Computed values

Task: estimate the HSE06@PBE result for rhombohedral perovskite lanthanum aluminium oxide (under biaxial strain of +2% in the (11-20) plane).
Answer: computed E_gap 5.18 eV
Experimentally, unstrained LaAlO3 (perovskite, R-3c) has a band gap of 5.6 eV.

Task: estimate the PBEsol result for CdSiMoO6 in P312 (+3.6% [1-100] uniaxial strain, lateral dimensions fixed).
Answer: computed E_gap 1.67 eV